GaSe-type Ga<sub>2</sub>SSe bilayer in AbbA BccB stacking with the layers facing each other through their S planes, each layer S-Ga-Ga-Se from the interface outward, sites lettered from the bottom, anions in capitals | rev-vdW-DF2 with spin-orbit coupling (remark: not checked against measurements) | mean on-site electrostatic potential of the top layer with respect to that of the bottom layer: -9.4 mV
AcBbA BcCaB-stacked bilayer Ga<sub>2</sub>Te<sub>3</sub> (α-In<sub>2</sub>Se<sub>3</sub> structure) with the tetrahedral sides facing each other, sites lettered from the bottom, anions in capitals | HSE06 on r2SCAN+rVV10 geometries (remark: not checked against measurements; a layer's own planes slip at some shifts, so it may keep its form only by symmetry) | mean on-site electrostatic potential of the top layer with respect to that of the bottom layer: -36.1 mV
bilayer of PtSSe (Se-Pt-S from the bottom) on PtSSe (S-Pt-Se from the bottom) in AbC AcB stacking, sites lettered from the bottom, anions in capitals | HSE06 on r2SCAN+rVV10 geometries (remark: not checked against measurements) | mean on-site electrostatic potential of the top layer with respect to that of the bottom layer: 70.9 mV